First-principles data

r2SCAN+U+rVV10 run on Co2CuCsCl8 (space group R-3, #148) finished: electrons per atom (filled shells, Cs 5p) = 6.0, band centre from the valence band top (filled shells, Cs 5p) = -6.12 eV, electrons per atom (filled shells, Cu 3d) = 9.2, band centre from the valence band top (filled shells, Cu 3d) = -3.50 eV, electrons per atom (filled shells, Co 3d) = 7.2, band centre from the valence band top (filled shells, Co 3d) = -3.07 eV
r2SCAN run on ordered Na0.8Li0.2Cl (space group C2/m, #12) finished: energy above hull = 11 meV/atom, cohesive energy = 3.32 eV/atom, density = 2.18 g/cm³
r2SCAN run on Zn2Pd6P (space group P-62m, #189) finished: resistivity times mean free path along worst axis = 16.3 ×10⁻¹⁶ Ω m²
r2SCAN run on In5AuCa (space group P4/mmm, #123) finished: colour CIELAB (L*) = 88, colour CIELAB (a*) = -1, colour CIELAB (b*) = 4, colour CIELAB (C*) = 4
r2SCAN run on AgRhCa2 (space group Fm-3m, #225) finished: electrons per atom (filled shells, Rh 4d) = 9.0, band centre from the Fermi level (filled shells, Rh 4d) = -1.46 eV, electrons per atom (filled shells, Ag 4d) = 9.9, band centre from the Fermi level (filled shells, Ag 4d) = -5.08 eV
r2SCAN run on Al6ScLa (space group P-6m2, #187) finished: mean Bader basin volume (La) = 22.6 Å³, mean Bader basin volume (Sc) = 13.2 Å³, mean Bader basin volume (Al) = 20.6 Å³
r2SCAN+rVV10 run on SnBaS2 (space group Pnma, #62) finished: mean Bader charge (Ba) = 1.49 e, mean Bader charge (Sn) = 0.92 e, mean Bader charge (S) = -1.20 e
r2SCAN run on RuHf6Sb2 (space group P-62m, #189) finished: mean Bader charge (Hf) = 1.03 e, mean Bader charge (Ru) = -2.54 e, mean Bader charge (Sb) = -1.83 e